First-principles data

## slab model of the monoclinic HfO$_{2}$ (001) surface (P21/c, free-standing, 6 cation layers), 2×1 cell, bare, doped with 2 Gd for Hf and 1 O vacancy per 53 Å² cell, dopants in the outermost cation layer
PBEsol on r²SCAN+rVV10 geometries results
remark: the same calculation in r2SCAN+rVV10 missed its lab check; includes a lasting rearrangement of the host; the doped film is only metastable with the dopants in the middle
segregation energy from the film's middle (negative if favorable): -1.115 eV per Gd